DFT results

| compound | symmetry | case | method | result |
|---|---|---|---|---|
| Zr3InC2 | P63/mmc | - | r2SCAN meta-GGA | formation energy from the elements -0.9 eV atom⁻¹ |
| BiInSe3 | P21/m | (100) surface | r2SCAN+rVV10 | ionization potential 5.9 eV |